First-principles data

a mean-field microkinetic model on RPBE//rev-vdW-DF2 (worse than guessing on published processes) predicts that thermal ALD of Ru on Ru(0001) from RuH2(PF3)4, then HI, then H2 (doses: 10 Pa for 2 s then 100 Pa for 10 s then 100 Pa for 10 s, with 5 s purges) (remark: this model missed its lab check; no growth of Ru; that may be false, as this functional puts deposition too far uphill) has a net Ru growth per cycle at 100 °C of 0.00 atoms/nm², a net Ru growth per cycle at 200 °C of 0.00 atoms/nm², a net Ru growth per cycle at 300 °C of 0.00 atoms/nm² and a net Ru growth per cycle at 400 °C of 0.00 atoms/nm².